Computed values

Within DFT-PBEsol, Mg5ZnO6 (#187) ((11-20)-plane biaxial strain: +1%) is found to have a V/N of 11 Å³/atom.